## Ca₃AgIn₃Sn₂ [P6̄2m, #189]
DFT-r2SCAN results
interband ε_2 at 0.5 eV: 9.6
interband ε_2 at 0.75 eV: 13
interband ε_2 at 1 eV: 50
interband ε_2 at 1.25 eV: 43
interband ε_2 at 1.5 eV: 27
interband ε_2 at 2 eV: 28

## Zr₆TaIn₅ [Cmmm, #65]
DFT-r2SCAN results
interband ε_2 at 0.5 eV: 72
interband ε_2 at 0.75 eV: 44
interband ε_2 at 1 eV: 33
interband ε_2 at 1.25 eV: 28
interband ε_2 at 1.5 eV: 24
interband ε_2 at 2 eV: 21

## Sr3NiIn3Ge2 [P-62m]
DFT-r2SCAN results
interband ε_2 at 0.5 eV: 27
interband ε_2 at 0.75 eV: 19
interband ε_2 at 1 eV: 25
interband ε_2 at 1.25 eV: 29
interband ε_2 at 1.5 eV: 27
interband ε_2 at 2 eV: 24

## LiRh₃ [Imm2, #44]
DFT-r2SCAN results
interband ε_2 at 0.5 eV: 93
interband ε_2 at 0.75 eV: 76
interband ε_2 at 1 eV: 58
interband ε_2 at 1.25 eV: 54
interband ε_2 at 1.5 eV: 48
interband ε_2 at 2 eV: 34

## trivanadium tetrasulfide [C2/m, #12]
DFT-r2SCAN results
interband ε_2 at 3 eV: 7.7
interband ε_2 at 5 eV: 8.7

## Ca₂CeN₂ [R3̄m, #166]
r²SCAN+rVV10 results
interband ε_2 at 3 eV: 5.4
interband ε_2 at 5 eV: 3.9

## MgCoIn [Pmmm, #47]
DFT-r2SCAN results
interband ε_2 at 0.5 eV: 15
interband ε_2 at 0.75 eV: 16
interband ε_2 at 1 eV: 29
interband ε_2 at 1.25 eV: 45
interband ε_2 at 1.5 eV: 48
interband ε_2 at 2 eV: 20

## Mg₂Co₃Ni [R3̄m, #166]
DFT-r2SCAN results
interband ε_2 at 3 eV: 9.6
interband ε_2 at 5 eV: 7.3